Crystal; Symmetry; System; Theory; Volume [Å³ per atom]
kesterite-type Cu2ZnGeTe4; -; uniaxial strain ε = -1% along [100]; r2SCAN+D3(BJ)-ATM; 26.7
Cd2HgZnSe3S; Pmm2, orthorhombic; -; DFT (LDA); 25.1
Mg6AuZn; I4/mmm, tetragonal; -; DFT-PBEsol; 19.9
CdHg2Te3; Cmc21; -; PET-MAD-S 1.6+D3(BJ) (machine-learned potential); 34.8
In2Ga2P3As; Fmm2, orthorhombic; -; GAM; 24.5
N2S3O2; C2/c, monoclinic; -; SCAN+rVV10; 16.2
BaSr3Cl8; Pm-3m, cubic; -; DFT-PBEsol; 28.5
WVN; P2/m; -; DFT-r2SCAN; 11.2
NbV2; Fd-3m, cubic; -; DFT-HSE06; 14.8
HfW2Si6; C222; -; MS2; 14.0
CaLa2TiO6; R-3, rhombohedral; -; SevenNet-0 (machine-learned potential); 14.0
LaNi2Si2; I4/mmm, tetragonal; -; DFT-HSE06; 16.2
Ba2CaSbBr2Cl; P4/mmm, tetragonal; -; rev-vdW-DF2; 40.6
SnPtS4; P3m1, trigonal; (1+1) SL; DFT (LDA); 19.6
TiSi2C3; I-4m2, tetragonal; uniaxial strain ε = +0.75% along [001]; DFT (LDA); 11.0
HfTi2GeO8; Cmm2, orthorhombic; -; r2SCAN+D3(BJ); 10.6